When triclinic ZrTiV2Si8 (P1) is calculated with r²SCAN, the unit-cell edge length a is 3.518 Å, the lattice parameter b is 7.103 Å and the unit-cell parameter c is 7.887 Å.

When tetragonal Ta4W (I4/m) is calculated with r²SCAN, the unit-cell edge length a is 7.350 Å, the unit-cell parameter c is 3.255 Å, the mass density is 17.14 g/cm³, the nearest-neighbor distance averaged over all atoms is 2.782 Å and the minimum interatomic distance is 2.782 Å.

When Mg-site Zn in orthorhombic MgHg2Te3 (Imm2) (1 out of 5) is calculated with r²SCAN, the unit-cell edge length a is 4.619 Å, the lattice parameter b is 13.81 Å, the unit-cell parameter c is 6.489 Å, the average distance from the dopant site to its 4 nearest neighbors is 2.667 Å and the change in average atomic volume is -1.145 %.

We ran r²SCAN on TiAlN2 (R-3m) and found that its unit-cell edge length a is 2.907 Å, its unit-cell parameter c is 14.64 Å, its mass density is 4.782 g/cm³, its nearest-neighbor distance averaged over all atoms is 2.050 Å and its minimum interatomic distance is 2.023 Å.

When Bi-site Zn in mullite-type Bi2Fe4O9 (1 out of 4) is calculated with r²SCAN (remark: not the ground state), the unit-cell edge length a is 8.079 Å, the lattice parameter b is 8.352 Å, the unit-cell parameter c is 6.054 Å, the average distance from the dopant site to its 4 nearest neighbors is 2.055 Å and the change in average atomic volume is -0.742 %.

We ran r²SCAN on Cu-site Zn in tetragonal Sc4ZrCu (P4/mmm) (1 out of 4) and found that its unit-cell edge length a is 3.219 Å, its unit-cell parameter c is 12.89 Å, its average distance from the dopant site to its 8 nearest neighbors is 2.821 Å and its change in average atomic volume is 0.670 %.

We ran r²SCAN on Mg-site Li (site 2 of 3) in tetragonal Mg5RhCu4 (P4/mmm) (1 out of 20) and found that its unit-cell edge length a is 3.130 Å, its unit-cell parameter c is 15.28 Å, its average distance from the dopant site to its 8 nearest neighbors is 2.603 Å and its change in average atomic volume is -0.791 %.

When monoclinic Fe5Co3Pt8 (Pm) is calculated with PBEsol, the unit-cell edge length a is 5.363 Å, the lattice parameter b is 3.696 Å and the unit-cell parameter c is 11.04 Å.

When Mg-site Be in monoclinic MgCd3SSe3 (Cm) (1 out of 4) is calculated with r²SCAN, the unit-cell edge length a is 15.56 Å, the lattice parameter b is 4.235 Å, the unit-cell parameter c is 7.295 Å, the average distance from the dopant site to its 4 nearest neighbors is 2.298 Å and the change in average atomic volume is -2.451 %.

When rhombohedral Ti4NbCN4 (R3m) is calculated with r²SCAN, the unit-cell edge length a is 3.025 Å and the unit-cell parameter c is 37.32 Å.

We ran PBEsol on PtCuPS2 (Cmc21) and found that its unit-cell edge length a is 3.680 Å, its lattice parameter b is 15.50 Å and its unit-cell parameter c is 5.693 Å.

We ran r²SCAN on P substituting for As (site 2 of 3) in La2RuNi3As4 (C222) (1 in 12) and found that its unit-cell edge length a is 5.973 Å, its lattice parameter b is 5.971 Å, its unit-cell parameter c is 9.657 Å, its average distance from the dopant site to its 4 nearest neighbors is 2.291 Å and its change in average atomic volume is -0.680 %.

When rhombohedral ordered Hf0.5Ti0.5N (R-3m) is calculated with r²SCAN, the unit-cell edge length a is 3.119 Å and the unit-cell parameter c is 15.12 Å.

We ran r²SCAN on Mn-site Pd (next to 6 Al and 6 Mn) in γ2-Mn5Al8 (1 out of 10) and found that its unit-cell edge length a is 12.93 Å, its unit-cell parameter c is 7.892 Å, its average distance from the dopant site to its 12 nearest neighbors is 2.757 Å and its change in average atomic volume is 2.191 %.

When Pd-site Ag (13-fold site) in hexagonal Pd6Sn2Te (P-62m) (1 out of 18) is calculated with r²SCAN, the unit-cell edge length a is 7.506 Å, the unit-cell parameter c is 3.230 Å, the average distance from the dopant site to its 13 nearest neighbors is 2.996 Å and the change in average atomic volume is 0.857 %.

We ran r²SCAN on Te-site As in hexagonal RbAuTe (P63/mmc) (1 out of 8) and found that its unit-cell edge length a is 4.671 Å, its unit-cell parameter c is 10.60 Å, its average distance from the dopant site to its 3 nearest neighbors is 2.485 Å and its change in average atomic volume is -1.480 %.

We ran r²SCAN on monoclinic Na2LaSbTe4 (P2/m) and found that its unit-cell edge length a is 7.876 Å, its lattice parameter b is 4.531 Å and its unit-cell parameter c is 7.917 Å.

When Zr-site Ti in tetragonal Zr2Pd9Cu (P4/mmm) (1 out of 4) is calculated with r²SCAN, the unit-cell edge length a is 3.957 Å, the unit-cell parameter c is 11.67 Å, the average distance from the dopant site to its 12 nearest neighbors is 2.769 Å and the change in average atomic volume is -1.334 %.

We ran r2SCAN+D3(BJ) on monoclinic HfSn3S7Se (Cm) and found that its unit-cell edge length a is 24.75 Å, its lattice parameter b is 3.666 Å and its unit-cell parameter c is 6.391 Å.

We ran r²SCAN on tetragonal Cu8P (I4/mmm) and found that its unit-cell edge length a is 7.592 Å, its unit-cell parameter c is 3.613 Å, its mass density is 8.601 g/cm³, its nearest-neighbor distance averaged over all atoms is 2.523 Å and its minimum interatomic distance is 2.517 Å.

We ran r²SCAN on tetragonal Sn3AsTe2 (I4/mmm) and found that its unit-cell edge length a is 4.330 Å, its unit-cell parameter c is 18.76 Å, its mass density is 6.481 g/cm³, its nearest-neighbor distance averaged over all atoms is 2.946 Å and its minimum interatomic distance is 2.818 Å.

We ran HSE06 on orthorhombic CdZn4S3Te2 (Imm2) and found that its unit-cell edge length a is 4.088 Å, its lattice parameter b is 4.123 Å, its unit-cell parameter c is 28.97 Å, its mass density is 4.934 g/cm³, its nearest-neighbor distance averaged over all atoms is 2.459 Å and its minimum interatomic distance is 2.395 Å.

When Ti-site Mo (4-fold site) in rhombohedral Ti8C4N (R-3m) (1 out of 16) is calculated with PBEsol, the unit-cell edge length a is 6.045 Å, the unit-cell parameter c is 14.55 Å, the average distance from the dopant site to its 4 nearest neighbors is 2.114 Å and the change in average atomic volume is -0.544 %.

We ran r²SCAN on Sr-site Ag in cubic ordered Sr0.25Ca0.75O (Pm-3m) (1 out of 4) and found that its unit-cell edge length a is 4.864 Å, its average distance from the dopant site to its 6 nearest neighbors is 2.409 Å and its change in average atomic volume is -2.280 %.

When trigonal In2GaSb3 (P3m1) is calculated with r²SCAN, the unit-cell edge length a is 4.522 Å and the unit-cell parameter c is 22.44 Å.

When tetragonal Zr5GaSn2 (I4/mcm) is calculated with r²SCAN, the unit-cell edge length a is 11.19 Å, the unit-cell parameter c is 5.522 Å, the mass density is 7.329 g/cm³, the nearest-neighbor distance averaged over all atoms is 2.869 Å and the minimum interatomic distance is 2.761 Å.

We ran r²SCAN on Pb-site In (site 4 of 4) in monoclinic Pb4Sn3Se2Te5 (Cm) (1 out of 12) and found that its unit-cell edge length a is 7.761 Å, its lattice parameter b is 4.487 Å, its unit-cell parameter c is 25.83 Å, its average distance from the dopant site to its 6 nearest neighbors is 3.194 Å and its change in average atomic volume is -0.694 %.

When tetragonal NbNi9Cu2 (P4/mmm) is calculated with r²SCAN, the unit-cell edge length a is 3.567 Å and the unit-cell parameter c is 10.53 Å.

When orthorhombic CaPdAs2 (Cmcm) is calculated with r²SCAN, the unit-cell edge length a is 4.263 Å, the lattice parameter b is 16.69 Å, the unit-cell parameter c is 4.684 Å, the mass density is 5.907 g/cm³, the nearest-neighbor distance averaged over all atoms is 2.640 Å and the minimum interatomic distance is 2.466 Å.

We ran r²SCAN on trigonal Ba7Al13 (P-3m1) and found that its unit-cell edge length a is 6.042 Å and its unit-cell parameter c is 17.25 Å. Measurements on it find a = 6.099, c = 17.269 Å (single crystal, X-ray diffraction).

We ran r²SCAN on Ir-site Fe in tetragonal Cs2IrClBr5 (I4mm) (1 out of 4) and found that its unit-cell edge length a is 7.579 Å, its unit-cell parameter c is 10.68 Å, its average distance from the dopant site to its 6 nearest neighbors is 2.521 Å and its change in average atomic volume is 0.606 %.

We ran r²SCAN on Li-site Mn (6-fold site) in rhombohedral Li4HgP2 (R-3m) (1 out of 16) and found that its unit-cell edge length a is 4.305 Å, its unit-cell parameter c is 24.46 Å, its average distance from the dopant site to its 6 nearest neighbors is 2.623 Å and its change in average atomic volume is -1.221 %.